monoclinic ZrO2 [P21/c], Fe on Zr's site, net spin 6 μB at charge +2 and 5 μB at charge +1 by DD-r2SCAN (remark: the host also self-traps holes; such values missed their lab check) => vertical photoionisation energy for hole release from charge state +2 2.09 eV
α-aluminium oxide, substitutional Bi impurity at the Al site, spin-polarized, total moment 0 μB at charge state 0 and 1 μB at charge state -1 by HISS (remark: such values missed their lab check) => vertical photoionization energy for electron emission from charge state -1 3.36 eV, classical (Franck-Condon) emission energy for radiative hole capture at charge -1 6.08 eV, vertical photoionisation energy for hole release from charge state 0 9.43 eV
4H-carborundum, substitutional P impurity at the Si site paired with a C-on-Si antisite defect, kk configuration on Si sites, total magnetic moment 0 μ_B for q = +1 and 1 μ_B for q = 0 by r²SCAN (remark: one charge is never the lowest (negative U); such energies were too low in their lab check) => vertical photoionization energy for electron emission from charge state 0 1.21 eV, classical (Franck-Condon) emission energy for radiative hole capture at charge 0 1.40 eV
rutile GeO2 [P42/mnm], Co on Ge's site, net spin 0 μB at charge -1 and 1 μB at charge -2, in a metastable form at charge -2 by r²SCAN (remark: a lower electronic state was found; one charge would lose its carrier to a band; such energies were too low in their lab check) => vertical photoionization energy for electron emission from charge state -2 0.18 eV, classical (Franck-Condon) emission energy for radiative hole capture at charge -2 2.33 eV